Calculated properties

compound, space group, case, theory, result
NiIr4Y5, P4/mmm, "(110) surface, 9.4 Å thick film", BLYP, vacuum work function 2.6 eV
V4In2CN, P-3m1, "(10-10) surface, 7.8 Å film", DFT-PBEsol, D(E) averaged from about 0.2 eV below to about 0.2 eV above E_F 0.825 states/eV per atom; spin polarization near E_F 4.94 %; largest atomic spin magnetic moment 0.770 μ_B
GaIn2Ag9, P4/mmm, "V_In× defect, cell size N_atoms = 24", DFT-PBEsol, D(E) averaged from about 0.4 eV below to about 0.4 eV above E_F 0.311 states/eV per atom
Cu8Al3, C2/m, "(100) surface, 11.9 Å film", DFT (LDA), vacuum work function 4.7 eV
Hf5C4N, C2/m, "(100) surface, 18.7 Å thick film", DFT-r2SCAN, vacuum work function 4.1 eV
rocksalt tin(II) telluride, -, "Cr_Sn defect, 1-in-16 replacement", DFT-r2SCAN, substitution energy E_sub 0.4 eV
Al2CuCo, Fm-3m, "Zn_Cu defect, 1-in-8 replacement", BEEF-vdW, D(E) averaged from about 0.4 eV below to about 0.4 eV above E_F 0.533 states/eV per atom
CrMg2SrN4, Pmn21, "(010) surface, 11.2 Å thick film", DFT-PBEsol, specific surface energy 1.1 J/m2
Ga4YMg2, C2/c, "(001) surface, 11.5 Å thick film", DFT-PBEsol, vacuum work function 4.0 eV
potassium germanium trichloride, P-1, "V_Cl× defect (4-fold site), 30-site supercell, all Δμ = 0 relative to the elemental phases", PET-OMat-S+D3(BJ) (machine-learned potential), formation energy E_f 3.1 eV
InSbSe2, R-3m, "(11-20) surface, 6.2 Å thick film", DFT-r2SCAN, mean nearest-neighbour distance 2.857 Å; slab thickness d between the centres of the outermost atoms 4.508 Å; minimum atomic pair distance r_min 2.769 Å
IrWHf2O8, Cmm2, "V_Hf× defect (site 1 of 2), 24-site supercell, all Δμ = 0 relative to the elemental phases", PET-MAD-S 1.6 (machine-learned potential), formation energy E_f 9.1 eV